Simulation summary

orthorhombic PdGe3O8 in Cmmm (temperature: 300) was studied in r2SCAN, where its c-axis phonon thermal conductivity κph at T = 300 K (Boltzmann transport equation, r²SCAN meta-GGA) equals 52.75 W/m-K. Within r2SCAN, Ge2SiO6 in P42/mnm (temperature: 300) is found to have a c-axis phonon thermal conductivity κph at T = 300 K (Boltzmann transport equation, r²SCAN meta-GGA) of 42.40 W/m-K.